NiW2O6 (P42/mnm) by r2SCAN+U -> net magnetization 0.00 μB per atom
Cs8Fe8SnSi15O48 (P1) by r2SCAN+U -> net magnetization 0.00 μB per atom
InMo3Re3Te6Se2 (R3) by r2SCAN+rVV10 -> net magnetization 0.00 μB per atom
La4Mg3W3O18 (P-3) by hybrid DFT (HSE06) -> net magnetization 0.00 μB per atom
Nb15WC16 (Im-3m) by DFT (r2SCAN) -> net magnetization 0.00 μB per atom
CaYAlGeO6 (Pc) by DFT (r2SCAN) -> net magnetization 0.00 μB per atom
GdCuMg14Se16 (Fmm2) by DFT (r2SCAN) (remark: the magnetic order is undecided) -> net magnetization 0.22 μB per atom
LiYHf5Zr10O30 (P1) by DFT (r2SCAN) -> net magnetization 0.00 μB per atom
RbHf7Zr2N10 (R-3m) by DFT (r2SCAN) -> net magnetization 0.00 μB per atom
KNaCaTaAs3 (Pnma) by DFT (r2SCAN) -> net magnetization 0.00 μB per atom
SrCaU2O8 (P21/m) by DFT (r2SCAN) -> net magnetization 0.00 μB per atom
TlW2O6F (C2) by r2SCAN+rVV10 -> net magnetization 0.00 μB per atom
KHf4Ta2N9 (C2/m) by DFT (r2SCAN) -> net magnetization 0.00 μB per atom
CaAg6O8 (Pm-3) by DFT (r2SCAN) -> net magnetization 0.00 μB per atom
K2SnO2 (P212121) by DFT (r2SCAN) -> net magnetization 0.00 μB per atom
Zn2ScTi2TaO10 (Pbcm) by r2SCANh -> net magnetization 0.00 μB per atom